| formula | space group | system | method | remark | zero-phonon line energy E_ZPL for capture of an electron by the defect with charge +2 [eV] | Franck–Condon shift for electron capture at charge +2 [eV] | average phonon energy for electron capture in charge state +2 [meV] | Huang–Rhys factor S (lower bound, electron capture, q = +2) | classical barrier for electron capture by multiphonon emission at a center of charge +2 [eV] | free-to-bound emission peak (radiative electron capture, initial q = +2) [eV] |
|---|---|---|---|---|---|---|---|---|---|---|
| MgZnSe2 | P-4m2 | interstitial Ni, an ordered alloy | DD-RSH-CAM | a lower state may be missing; this method missed its lab check on levels | 1.95 | 0.40 | 29 | 13.5 | 1.52 | 1.55 |